DFT results

formula  space group  method  formation energy [eV/atom]
intermetallic LuScPt2Bi2  R3m, #160  PET-OMAD-S (machine-learned potential)  -0.95
Tl6NbAsSe8  P-43m, #215  DFT-PBE  -0.41